trigonal Mg3Zn3S2Se4 [P3m1, #156], at 4 GPa by DFT-HSE06 => change in volume -5.802 %
rhombohedral Al2NP [R3m, #160], at 4 GPa by DFT-r2SCAN => change in volume -3.041 %
trigonal Ce2GeCl2 [P-3m1, #164], at 8 GPa by rev-vdW-DF2 => change in volume -15.42 %
tetragonal S [I4/mmm, #139], at 2 GPa by r²SCAN+D3(BJ) => change in volume -6.314 %
CsKInBi [R3m], at 1.5 GPa by DFT-HSE06 => change in volume -11.06 %
rhombohedral In2Ga5PSb6 [R3m, #160], at 1.5 GPa by DFT-r2SCAN => change in volume -2.670 %
trigonal Mn3Si2Te6 [P-31c, #163], at 4.5 GPa by DFT-PBEsol (remark: not the ground state) => change in volume -13.81 %
tetragonal Pb3HgTe4 [P4/mmm, #123], at 4 GPa by DFT-r2SCAN => change in volume -7.603 %
tetragonal LiY2Cu2 [P4/mbm, #127], at 4 GPa by DFT-r2SCAN => change in volume -6.110 %
trigonal ordered Sn1.5Si1.5Pb [P3m1, #156], at 2 GPa by DFT-r2SCAN => change in volume -3.666 %
trigonal ordered In0.125Ga0.875Se0.875S0.125 [P3m1, #156], at 1.5 GPa by r²SCAN+D3(BJ) => change in volume -4.262 %
monoclinic NbPtS2Se2 [Pm, #6], at 4 GPa by r²SCAN+D3(BJ) => change in volume -8.556 %